Compound	Case	Method	Remark	Result
reaction Ru(cymene)(tmm)* → Ru(cyclo[C(C(CH3)2)CHCHC(CH3)CHCH])(tmm)* + H* on Ru(0001) precovered with 7.5 CO per nm²	1.59 nm² cell, cymene: p-cymene, tmm: trimethylenemethane	rev-vdW-DF2	the barrier may be far too high, as the path may not begin at the reactant's lowest pose	C–H distance in the transition state, breaking bond 1.60 Å; modulus of the imaginary harmonic frequency of the transition structure on a rigid slab 936 cm^-1; net atomic Bader charges summed over the adsorbate in the transition state 0.26 e; E<sub>ZPE</sub>(TS) − E<sub>ZPE</sub>(IS) -0.17 eV
surface step CpRh(cod)* + O* → CpRh(cyclo[CCH<sub>2</sub>CH<sub>2</sub>CHCHCH<sub>2</sub>CH<sub>2</sub>CH])* + OH* on the Rh(100) surface	cod: 1,5-cyclooctadiene	rev-vdW-DF2	-	C–H distance in the transition state, breaking bond 1.38 Å; forming H-O bond distance at the TS 1.27 Å; modulus of the imaginary harmonic frequency of the transition structure on a rigid slab 1438 cm^-1; net atomic Bader charges summed over the adsorbate in the transition state -0.42 e; E<sub>ZPE</sub>(TS) − E<sub>ZPE</sub>(IS) -0.13 eV
CH<sub>2</sub>CHCH* + O* → CHCHCH* + OH* on Ir(100)	-	rev-vdW-DF2	-	C–H distance in the transition state, breaking bond 1.34 Å; forming H-O bond distance at the TS 1.34 Å; modulus of the imaginary harmonic frequency of the transition structure on a rigid slab 1363 cm^-1; net atomic Bader charges summed over the adsorbate in the transition state -0.85 e; E<sub>ZPE</sub>(TS) − E<sub>ZPE</sub>(IS) -0.11 eV